Simulation summary

crystal  space group  theory  V/N [Å³/atom]
HgWI6  #132  r2SCAN+rVV10  37.6
Pb2F3  #194  r2SCAN+rVV10  19.6
Zr4W4Re5  #12  DFT-r2SCAN  17.5
Li4Cu3NiO7F  #160  r2SCAN+U  8.7
BaCr5Fe3  C2/m  DFT-r2SCAN  17.4
Cr2Se2S  #15  r2SCAN+rVV10  18.8
KCr4O8  I4/m  DFT-r2SCAN  10.7
GeSi2Te5  #14  r2SCAN+rVV10  33.0
BaFeSn  #2  DFT-r2SCAN  30.8
NbV2Ga  #131  DFT-r2SCAN  15.4
Fe2SnGe  #191  DFT-r2SCAN  16.4
Cs3SmSb2  Ibam  r2SCAN+rVV10  50.4
Na2SrNi2O6  #15  r2SCAN+U  11.7
Mg2HgCdTe4  #82  r2SCAN+rVV10  34.0
CuAuO(SeO3)  #2  r2SCAN+rVV10  14.3
Sc4ZrN2  #194  DFT-r2SCAN  17.1